Calculated properties

When polar orthorhombic (Pca21) HfO2 with Y on 6.25% of the cation sites and compensating vacancies on 1.56% of the O sites (epitaxially strained to the (111) plane of the polar phase at -3% biaxial strain, in its own lowest-energy orientation, single Hf30Y2O63 SQS) is calculated with r2SCAN+rVV10, the effective coordination number around Y is 6.8, the average length of bonds to Y is 2.257 angstrom, the effective coordination number around Hf is 6.6, the average length of bonds to Hf is 2.107 angstrom, the effective coordination number around O is 3.4 and the average length of bonds to O is 2.112 angstrom.

We ran ωB97M-V/SMD//B3LYP-D4 on Sn–O bond cleavage in Sn(OH)3-OSn(OH)3 (a cluster model of SnO2) by aqueous NH2OH attacking through its O atom (microsolvated by 3 extra waters, 1 mol/L etchant, metal binds the entering ligand first) (remark: this method missed its lab check; includes the metal's uptake of water; the metal may hold too few waters; forms with a further bridge, which can be much lower, were left out) and found that its Eel(TS1) − Eel(separated reactants) for Sn–O bond formation with H transfer is -162.2 kJ mol⁻¹, its electronic energy of the intermediate (bond intact, new non-water ligand on the metal) relative to separated reactants is -193.5 kJ mol⁻¹ and its second-step (Sn–O bond scission) transition-state electronic energy relative to the reactants at infinite separation is -143.8 kJ mol⁻¹.

We ran PBEsol on r2SCAN geometries on La on Ta's site (0.8 Å outside the electrode's outer plane; nearest its centre are La at 0.0 Å, O at 2.4 Å and N at 2.5 Å) in a stack of TaN(001)/a-Al2O3/TaN(001) stack with 4.8 extra O atoms per nm² (remark: atoms' shifts narrowly missed their lab check; one small model of the interface; the stack has a lower, rebuilt form; includes a wider rearrangement of the stack; atoms move off their sites) and found that its defect-induced initial-state O 1s core-level shift for one atom 2.4 Å from the defect center is -0.72 eV, its defect-induced N 1s core-level binding energy shift (initial-state approximation, single atom at 2.5 Å from the defect centre, 3rd highest in value of 3 groups there) is -0.84 eV, its defect-induced N 1s BE shift without final-state effects (one atom 2.5 Å from the defect center, 2nd highest signed value of the 3 site types there) is -0.64 eV, its defect-induced ΔEB(N 1s) (initial state, one atom 2.5 Å from the defect center, highest of 3 distinct values there) is -0.52 eV, its defect-induced initial-state N 1s core-level shift for one atom 2.6 Å from the defect center is -0.48 eV and its defect-induced initial-state O 1s core-level shift for one atom 2.6 Å from the defect center is -0.23 eV.

When Ge_Zn-doped Zn2SnO4 (P4122) at 12.5% site fraction, 3.1×10²¹ Ge/cm³ (neutral dopants periodically arranged on sites of symmetry 2 with 4-fold oxygen coordination, undoped lattice constants from r2SCAN, SOC omitted) is calculated with LAK on r2SCAN geometries (remark: not checked against measurements; another form is close in energy, and other methods may prefer it), the calculated average energy of the dopant-induced band in the gap above Ev is 2.04 eV, the calculated minimum energy E_min of the impurity-derived gap states (vs. VBM) is 0.99 eV, the calculated top of the impurity band in the band gap, measured from the valence band maximum is 2.55 eV, the occupancy of the in-gap impurity band is 100 %, the in-gap IB weight on Ge is 31 % and the contribution of the atoms neighboring Ge to the in-gap impurity band is 49 %.

When gaseous CoCl(OH) (name: chloro(hydroxo)cobalt) is calculated with binary-encounter-Bethe (BEB) theory on Hartree-Fock orbitals with an ωB97M-V threshold (remark: not checked against measurements), the total EI cross section (12 eV) is 0.0352 Å², the total EI cross section (15 eV) is 0.874 Å² and the total EI cross section (20 eV) is 2.50 Å².

When the oxidative addition reaction IrH(CO)3 + Si2H6 → IrH(SiH3)2(CO)3 in the gas phase is calculated with ωB97X-D3(BJ), the q(Ir) (Hirshfeld, reactant 1) is -0.10 e, the length of the Si-Si bond of the second reactant that undergoes reaction is 2.33 angstrom, the Mayer bond order (MBO) of the second reactant's reacting Si–Si bond is 0.95 and the reaction-site Si charge in the second reactant from Hirshfeld population analysis is 0.2 e.

We ran B3LYP-D4/C-PCM on the third transition state in the aqueous oxidation of the Si-Si bond of Si(AsH2)(SiH3)(OH)-SiH3 (a cluster model of silicon with arsenic) by H2O2 (3 further explicit waters, etchant at 1 mol/L, multistep oxidation; at this point: Si-O forms, Si-Si breaks, O-O breaks and 3 H transfers) and found that its Si–Si distance to the leaving group is 2.469 angstrom and its abs(ν_imag) is 357 cm^-1.

When the reaction O-SiH2(OH)* + H2O → O-SiH(OH)2* + H2 (co-reactant's ligand exchange; following O-H* + SiH2(NEt2)2 → O-SiH2(NEt2)* + HNEt2 and then O-SiH2(NEt2)* + H2O → O-SiH2(OH)* + HNEt2; the grafted Si is bonded to one O of the surface) on α-cristobalite SiO2(101) with 4.9 single silanols per nm² (1.63 nm² cell) is calculated with HSE06-D3(BJ)//r2SCAN+rVV10, the position of the reacted slab's lowest empty electronic state relative to E_vac after release of any product gas is -1.31 eV.

When N on O's site in alpha-SnO (P4/nmm) is calculated with DD-RSH-CAM + a hydrogenic model with r2SCAN's band mass (remark: an unsure finite-size correction; the host's gap may be too wide; this method missed its lab check), the Ec − ε(0/-1) is 0.45 eV.

When the elementary step CCF2* + * → CCF* + F* on Ir(100) is calculated with rev-vdW-DF2, the stretched C-F bond length in the TS geometry (bond breaking) is 1.83 angstrom, the magnitude of the imaginary frequency at the transition state in the rigid-slab approximation is 316 cm^-1, the net Bader charge of the adsorbate at the transition state is -0.76 e and the ZPE(TS) − ZPE(reactant state) is -0.04 eV.

We ran PBEsol on the band of the Si-H stretch of SiH bonded to three Si (2 modes per cell) beside the reacting site before the step Ga(CH3)3(g) → Ga(CH3)2* + CH3* (at two bonded surface atoms (bare Si and bare Si)) on (110)-oriented silicon with hydrogen surface termination outside the reaction site (slab model with a cell area of 1.3 nm²) (remark: not checked against measurements; rough, from few k-points) and found that its IIR per cell (in-plane, x + y) is 120 km/mol.

We ran HSE06 on r2SCAN geometries on an O atom (bonded to 1 In, 1 Ga and 1 Zn; to 3 In and 1 Ga without the defect; 3.30 Å from the defect) at interstitial H (charge -1; as a hydroxyl; nearest metals Ga at 2.4 Å, Ga at 2.4 Å, In at 3.0 Å, In at 3.0 Å and Zn at 3.3 Å) in amorphous oxide with a metal composition of In:Ga:Zn = 3:1:1 (remark: such values missed their lab check; a learned potential made the glass; metals trap two of the electrons, and in HSE06 such forms are almost never as stable as charge +1; includes a lasting rearrangement of the glass) and found that its nuclear quadrupole coupling constant C_Q of ¹⁷O is 5.76 MHz.

When bulk ZnTe (F-43m) in which I substitutes for 6.25% of the Te (N_I = 1.1×10²¹ cm⁻³) (ordered doping with neutral centers, lattice parameters constrained to undoped r2SCAN+rVV10 values, excluding spin-orbit coupling) is calculated with HSE06 on r2SCAN geometries (remark: this method missed its lab check; the sampled k-points may miss some valleys), the optical band gap widening (undoped host, same electron concentration, jellium background) is 0.785 eV, the optical effective mass for the same electron doping modelled by a uniform neutralising background instead of dopants is 0.275 m_e and the unscreened plasma frequency of the undoped host with the same number of electrons in a jellium background is 2.36 eV.

We ran rev-vdW-DF2//r2SCAN+rVV10 on the removal of one surface atom as Si(g) on Si0.5Ge0.5(100)-p(2×2) buckled dimers + 9.8 O/nm² (adsorbed on the bare surface) (in-plane supercell area: 1.23 nm2) (remark: not checked against measurements; a rebuilt layer, which a real surface needn't reach; an upper bound; one random arrangement of the alloy) and found that its ΔE_rem (minimum over sites found, any ligands supplied by the surface) is 5.18 eV.

When the reaction RuCp2* → Ru(cyclo[CCHCHCHCH])(Cp)* + H* on Ru(10-15) precovered with 11.8 H per nm² (periodic surface cell of 1.69 square nanometres) is calculated with rev-vdW-DF2 (remark: this method missed its lab check on clean surfaces' barriers; an adsorbate's ring lies on the surface, and has nearly left its metal), the activation energy (Ea) relative to the adsorbed reactant state is 0.47 eV.

When an O vacancy with added H and F near the interface of HfO2/SiO2 on Si0.75Ge0.25(001) strained to Si (0.1 Å into the amorphous SiO2 from interface 1, the upper (001) face of Si0.75Ge0.25 against SiO2) is calculated with r²SCAN (remark: one site in one model; not checked against measurements), the binding energy of H and F relative to the free atoms (positive = bound), charge 0 in initial and final configurations is 7.40 eV, the binding energy (positive if bound) relative to a free H atom and a free F atom (Fermi level at the VBM of Si0.75Ge0.25) is 7.40 eV, the binding energy (positive if bound) relative to a free H atom and a free F atom (Fermi level at mid-gap of Si0.75Ge0.25) is 7.40 eV and the binding energy (positive if bound) relative to a free H atom and a free F atom (Fermi level at the CBM of Si0.75Ge0.25) is 7.40 eV.

We ran ωB97X-D3(BJ) on gaseous Sn(N(CH3)2)3(SiH3) and found that its dipole moment is 0.62 D.

When N on O's site near the interface of amorphous SiO2 on amorphous InGaZnO4 (5.5 Å into the amorphous SiO2 from interface 1, at a site bonded to 2 Si) is calculated with HISS (remark: one site in one model; the same calculation in HSE06 missed its lab check), the effective correlation energy U_eff at charge state 0 is 2.23 eV.

When the carbon-magnesium pair (C_B–Mg_B) in cubic boron nitride (charge 0, atom: Mg with 4 N at 1.81 to 1.84 Å, part of the defect) is calculated with PBEsol ΔSCF on r2SCAN geometries (remark: such values missed their lab check, which had only other elements; the frozen core may make Mg's shifts 10 to 20% too large), the Mg 2p binding energy minus that of magnesium substituting for boron in charge state -1 is 0.77 eV.

We ran r2SCAN+rVV10 on a bilayer of PtSSe (S-Pt-Se from the bottom) on HfS2 in AbC CbA stacking (sites lettered from the bottom, anions in capitals, strained to a common lattice) (remark: not checked against measurements) and found that its ΔE vs. AbC AcB stacking is 79.50 meV per unit cell, its interlayer spacing d (between the facing atomic planes) is 3.622 angstrom and its potential step (top vacuum minus bottom vacuum) is 812.9 mV.

When the NiSi(010) slab with one In atom substituted at the Si site 1.6 Å below its Ni/Si-terminated surface (axis convention b < a < c) is calculated with rev-vdW-DF2 (remark: this method missed its lab check on pure metals; metastable, as a structure with a displaced host atom lies lower), the substitution energy of In for Si (In referenced to gas-phase InH3 minus 3/2 H2, Si to solid Si) is -0.65 eV and the segregation energy relative to the equivalent site 5.0 Å below the surface (negative if this site is favored) is 0.06 eV.

We ran ωB97M-V//ωB97X-D3(BJ) on the gas-phase reaction MoH2Cp2 + SiF(OSiH3)3 → MoH2CpF + Si(OSiH3)3(cyclo[CHCHCHCHCH]) (second reactant: a molecular model of a fluoride; surface modeled: silica) and found that its Eckart tunneling coefficient of the highest-lying transition state at 100 °C is 1, its Eckart tunneling coefficient of the highest-lying transition state at 200 °C is 1, its Eckart tunneling coefficient of the highest-lying transition state at 300 °C is 1 and its Eckart tunneling coefficient of the highest-lying transition state at 400 °C is 1.

We ran r2SCAN with half a core hole on an O atom (of a hydroxyl; neighbours In at 2.25 Å (which has 6 O), In at 2.29 Å (6 O), In at 2.30 Å (6 O); H at 0.983 Å; 0.98 Å from the defect) at interstitial H (charge +1; as a hydroxyl; nearest metals Zn at 2.4 Å, In at 2.5 Å, In at 2.6 Å, In at 2.7 Å and Zn at 2.8 Å) in In-Zn-O in the amorphous phase (In:Zn at. ratio 2:1) (broadened by 1 eV, energy scale aligned to the experimental peak of ZnO) (remark: not checked against measurements; a learned potential made the glass) and found that its cross section at the 1st of 3 maxima in the O K-edge NEXAFS spectrum is 1.17 Mb, its O K-edge absorption cross section at the 2nd of 3 peaks is 1.26 Mb and its O K-edge absorption cross section at the 3rd of 3 peaks is 0.45 Mb.

We ran HSE06//r2SCAN+rVV10 on the removal of one surface atom as GeCl2(g) on germanium (100)-(2×1) with a single hydrogen on each dimer atom, after 4.7 H per nm² are replaced by chlorine (in-plane supercell area: 1.28 nm2) (remark: not checked against measurements; an upper bound) and found that its ΔE_rem (minimum over sites found, any ligands supplied by the surface) is 3.35 eV.